| compound | case | method | remark | molecular dipole moment [D] |
|---|---|---|---|---|
| gaseous Co(acac)(C4H6) | name: (acetylacetonato)(butadiene)cobalt | ωB97M-V without VV10//ωB97X-D3(BJ) | spin-contaminated | 1.15 |